PBE run on CuSe₃Br in Pmna, No. 53 finished: C33 = 34.8 GPa, C44 = 9.9 GPa, C66 = 2.9 GPa
LDA run on RuB2-type osmium diboride finished: shear modulus of a randomly oriented polycrystal = 180 GPa, Young's modulus (isotropic average) = 459 GPa, Poisson's ratio of a randomly oriented polycrystal = 0.276, C11 = 588 GPa, C12 = 195 GPa, C13 = 139 GPa [observed: Young's modulus = 410 GPa]
r2SCAN run on manganese germanium diphosphide in I-42d, No. 122 finished: heat of formation = -0.27 eV/atom
PBEsol run on titanium tin carbide MAX phase in P6₃/mmc, No. 194 finished: bulk modulus B = 149 GPa [observed: bulk modulus = 152 GPa (MAX phase)]